Computed values

transition-state theory on rev-vdW-DF2//r2SCAN+rVV10 (no better than guessing on published processes) run on clean Mo(110) vs. a-Si3N4 bearing 4.3 NH2/nm² and 4.3 NH/nm², initial uptake of dicarbonyl(methylcyclopentadienyl)(nitrosyl)molybdenum after the inhibitor bis(dimethylamino)dimethylsilane (100 Pa; a layer with a one-molecule gap in each cell wherever it stays), gas-phase precursor at a pressure of 10 Pa (remark: this method missed its lab check on sticking probabilities; first steps on ideal surfaces, not a film's selectivity; one patch of a glass that a learned potential made; the slab has a lower form; this approach missed its lab check on selectivity; uptake on Mo(110) may be too high) finished: lg of the substrate-to-substrate uptake rate ratio, Mo(110) divided by Si3N4, T = 150 °C = 12.9, lg of the substrate-to-substrate uptake rate ratio, Mo(110) divided by Si3N4, T = 250 °C = 11.5, lg of the substrate-to-substrate uptake rate ratio, Mo(110) divided by Si3N4, T = 350 °C = 10.5